Simulation summary

* Re adatom on Cu(110): r²SCAN+rVV10 (remark: this method missed its lab check on metal adatoms; functionals disagree on its spin; one such structure, met by chance) adsorption energy relative to the gas-phase atom after incorporation into or restructuring of the surface -4.739 eV